Simulation summary

Wulff shape of θ (C2/m) Al2O3, bare, built from the faces (-201), (001), (010), (100) by r²SCAN+rVV10 (remark: not checked against measurements) -> area share of the (100) faces 46 %, area share of the (001) faces 9 %, area share of the (-201) faces 23 %, area share of the (010) faces 23 %